Computed values

When MgHg2ZnTe4 (#156) is calculated with r²SCAN, the calculated minimum direct band gap is 0.468 eV.
When scheelite-type ZrSiO4 is calculated with LAK, the calculated minimum direct band gap is 4.803 eV.
When Ca2TaNO3 (#63) (cell parameters taken from Sr2TaNO3) is calculated with GW (G0W0 from r²SCAN), the calculated minimum direct band gap is 2.051 eV.
When Cs2SiS3 (#12) (-2.25% [010] uniaxial strain, lateral dimensions fixed) is calculated with LDA, the calculated minimum direct band gap is 2.806 eV.